Simulation summary

Formula & Symmetry & Functional & Formation energy [eV/atom] \\
\hline
LiPt$_{4}$Si$_{3}$Sr$_{2}$ & P-4m2 & r2SCAN meta-GGA & -0.97 \\
Cr$_{2}$MnV$_{2}$ & Cmcm & r2SCAN meta-GGA & -0.07 \\
ScZr$_{2}$ & Cmcm & r2SCAN meta-GGA & 0.00 \\
F$_{6}$NaRb$_{2}$Tl & C2/m & r2SCAN meta-GGA & -2.67 \\
Br$_{8}$Co$_{2}$Cs$_{3}$Tl & P-3m1 & r²SCAN+U+rVV10 & -1.30 \\
Ba14Au6N3 & P3m1 & r2SCAN meta-GGA & -0.62 \\
InLa$_{2}$MnS$_{5}$ & Cmc2$_{1}$ & r2SCAN meta-GGA & -1.70 \\
SrGa2Bi2 & P2/m & r²SCAN+rVV10 & -0.43 \\